Within PBEsol, a neutral Fe vacancy in L10 NiFe (-4.5% biaxial strain in the (001) plane, 32-atom supercell) is found to have a DOS within ~0.4 eV of EF of 0.972 states/eV per atom, a spin polarization around the Fermi energy of -18.99 %, a total magnetization of the cell of 44.84 μB and a maximum site-projected spin moment of 2.592 μB.
B1 PbS was studied in r2SCAN, where its calculated bandgap equals 0.67 eV. Experiment gives it a band gap of 0.4 eV (bulk).